Calculated properties

SiCl2 adsorbed on Si(100)-(2×1), with one Cl on each dimer atom, coverage 0.85 per nm², intact by r2SCAN+rVV10 (remark: at best metastable, as a reacted form is lower in r2SCAN+rVV10) -> minimum nonbonded Si(ads)···Cl(surf) distance 3.21 Å, largest Si-Cl bond length change upon adsorption 0.012 Å